DFT results

When Al_{Ga} (7-fold site) in Y3Cu2Ga7 in C2/m (substitution level 1/21) is calculated with r2SCAN, the cell length a is 9.393 Å, the lattice constant b is 5.412 Å, the unit-cell edge length c is 8.937 Å, the average distance from the impurity site to the 7 nearest atoms is 2.641 Å and the atomic volume change ΔΩ/Ω_0 is 0.091 %.